Calculated properties

r2SCAN run on Ac₃K₄O₈Y [R3̄m] finished: formation energy = -2.8 eV/atom
r2SCAN run on Ba₂CaN₄W [Pmmn] finished: formation energy = -1.1 eV/atom
r2SCAN run on Al₃N₃V₄Zr₂ [C2/c] finished: formation energy = -1.1 eV/atom
r2SCAN+rVV10 run on AsI₃ [R3̄] finished: formation energy = -0.2 eV/atom; vs experiment: formation enthalpy = -58.2 kJ/mol, or -0.151 eV/atom (D0_5, trigonal, 298 K)
r2SCAN+U run on F₅O₇V₆ [P1] finished: formation energy = -2.8 eV/atom
r2SCAN run on AlBaGa₂Pd₂ [Cmcm] finished: formation energy = -0.7 eV/atom
r2SCAN run on MnPt₁₂Rh₃ [P4/mmm] finished: formation energy = -0.1 eV/atom
r2SCAN run on Ni₃Ru₃V₂ [Pmmm] finished: formation energy = -0.2 eV/atom